DFT results

LDA run on BN (space group F-43m) finished: total magnetic moment per atom = 0.00 μB per atom
r²SCAN+rVV10 run on CsGeTe2 (space group P21/c), (011) face finished: ionisation energy = 3.56 eV